Calculated properties

r2SCAN gives TiTaMo [Cm] a wavelength (dip in reflectance) of 480 nm and a reflectance (dip in reflectance) of 52 %.
r2SCAN predicts that Ti3NiIr2Al3 [P-62m] has a wavelength (dip in reflectance) of 400 nm and a reflectance (dip in reflectance) of 48 %.
r2SCAN predicts that Sc3Zn3O [Fd-3m] has a wavelength (dip in reflectance) of 410 nm and a reflectance (dip in reflectance) of 36 %.
r2SCAN gives ScRu2Sb [Fm-3m] a wavelength (dip in reflectance) of 480 nm and a reflectance (dip in reflectance) of 40 %.
r2SCAN gives Sc4Rh2Ag [R-3m] a wavelength (dip in reflectance) of 450 nm and a reflectance (dip in reflectance) of 37 %.
r2SCAN predicts that YAgSi [P-62m] has a wavelength (dip in reflectance) of 580 nm and a reflectance (dip in reflectance) of 46 %.
r2SCAN gives Ba4AgZn3 [Pmm2] a wavelength (dip in reflectance) of 390 nm and a reflectance (dip in reflectance) of 40 %.
r2SCAN+rVV10 predicts that ZrBi2 [C2/m] has a wavelength (dip in reflectance) of 610 nm and a reflectance (dip in reflectance) of 49 %.
r2SCAN gives YRh3P [I4mm] a wavelength (dip in reflectance) of 560 nm and a reflectance (dip in reflectance) of 55 %.
r2SCAN gives Mg4RhPtSi2 [P-6m2] a wavelength (dip in reflectance) of 690 nm and a reflectance (dip in reflectance) of 43 %.
r2SCAN predicts that Zr2CoCu [P4/mmm] has a wavelength (dip in reflectance) of 480 nm and a reflectance (dip in reflectance) of 39 %.
r2SCAN gives ThCo2Ge2 [I4/mmm] a wavelength (dip in reflectance) of 720 nm and a reflectance (dip in reflectance) of 38 %.
r2SCAN+rVV10 gives Ba2Pd4Bi3Sb [P-4m2] a wavelength (dip in reflectance) of 500 nm and a reflectance (dip in reflectance) of 26 %.
r2SCAN+rVV10 gives SrCaMg2Bi4 [I4mm] a wavelength (dip in reflectance) of 700 nm and a reflectance (dip in reflectance) of 24 %.
r2SCAN predicts that Ca3Zn2Al9 [Immm] has a wavelength (dip in reflectance) of 720 nm and a reflectance (dip in reflectance) of 59 %.
r2SCAN predicts that SmPdCd [P-62m] has a wavelength (dip in reflectance) of 440 nm and a reflectance (dip in reflectance) of 45 %.
r2SCAN predicts that LaScIr2Ga2 [P-3m1] has a wavelength (dip in reflectance) of 410 nm and a reflectance (dip in reflectance) of 45 %.
r2SCAN+rVV10 gives Ba2ScPd3Sb4 [P-4m2] a wavelength (dip in reflectance) of 630 nm and a reflectance (dip in reflectance) of 36 %.
r2SCAN predicts that Sc2V2C3 [C2/m] has a wavelength (dip in reflectance) of 450 nm and a reflectance (dip in reflectance) of 36 %.
r2SCAN predicts that KHg2 [Imma] has a wavelength (dip in reflectance) of 570 nm and a reflectance (dip in reflectance) of 21 %.
r2SCAN predicts that SrYAg2 [P4/mmm] has a wavelength (dip in reflectance) of 570 nm and a reflectance (dip in reflectance) of 35 %.
r2SCAN gives Fe4RhPd [F-43m] a wavelength (dip in reflectance) of 530 nm and a reflectance (dip in reflectance) of 54 %.
r2SCAN predicts that Ba6Au5 [Immm] has a wavelength (dip in reflectance) of 390 nm and a reflectance (dip in reflectance) of 14 %.
r2SCAN gives Ba2Cu2Ga [Immm] a wavelength (dip in reflectance) of 400 nm and a reflectance (dip in reflectance) of 42 %.
r2SCAN gives Ti6AlGe [P-6m2] a wavelength (dip in reflectance) of 670 nm and a reflectance (dip in reflectance) of 53 %.
r2SCAN predicts that MgAgGa [P-6m2] has a wavelength (dip in reflectance) of 710 nm and a reflectance (dip in reflectance) of 58 %.
r2SCAN gives Sr2NiRuIn4 [Amm2] a wavelength (dip in reflectance) of 500 nm and a reflectance (dip in reflectance) of 43 %.
r2SCAN predicts that Ca2LaNi6Zn9 [P6/mmm] has a wavelength (dip in reflectance) of 440 nm and a reflectance (dip in reflectance) of 47 %.
r2SCAN gives Cu6InGe [P-6m2] a wavelength (dip in reflectance) of 390 nm and a reflectance (dip in reflectance) of 41 %.
r2SCAN gives Sr2PdAuGa4 [Amm2] a wavelength (dip in reflectance) of 530 nm and a reflectance (dip in reflectance) of 44 %.
r2SCAN gives Y3AuIn3Ge2 [P-62m] a wavelength (dip in reflectance) of 670 nm and a reflectance (dip in reflectance) of 51 %.
r2SCAN gives Mg3PdGa3Si2 [P-62m] a wavelength (dip in reflectance) of 540 nm and a reflectance (dip in reflectance) of 57 %.